Calculated properties

Within r2SCAN ΔSCF on r2SCAN+rVV10 geometries, a surface Si atom (bonded to 4 Si; 1.0 Å below the adsorbate-free surface's top heavy atom; one of 2 alike) beside intact adsorbed SOCl2 on bare Si(100), with buckled dimers (p(2×2)) (coverage 0.85 per nm²) (remark: its lab check passed, but had no case like this; at best metastable, as a reacted form is lower; a bond of the surface opens) is found to have a Si 2p3/2 core ionization energy (relative to the vacuum level of the surface with no adsorbate, calibrated using one experimental peak) of 104.48 eV, a binding energy offset of the silicon 2p3/2 photoemission peak from the substrate's own peak of 0.23 eV, an initial-state component of the Si 2p3/2 binding energy shift with respect to the substrate line of 0.34 eV and a screening component of the substrate-referenced silicon 2p3/2 binding-energy shift of -0.11 eV.

Within HSE06 ΔSCF on r2SCAN+rVV10 geometries, a surface Si atom (bonded to 3 O, and to Cl of the adsorbate; 0.9 Å below the adsorbate-free surface's top heavy atom) beside reacted TaCl5 (inserted into a surface Si-O bond) on dehydrated amorphous SiO2 surface exposing strained silicon atoms and bearing 1.4 free OH groups per square nanometer (coverage 0.69 per nm²) (remark: its lab check passed, but had no case like this; one small patch, and a learned potential made the glass; the surface is metastable, as it has a lower form; other products may be lower) is found to have a Si 2p3/2 core ionization energy (relative to the vacuum level of the surface with no adsorbate, calibrated using one experimental peak) of 109.35 eV and a binding energy offset of the silicon 2p3/2 photoemission peak from the substrate's own peak of 0.50 eV.